Computed values

crystal  space group  case  functional  lowest optical phonon at the zone centre (negative if imaginary) [cm⁻¹]
NbNi5  F-43m  at 6 GPa  r²SCAN  105.6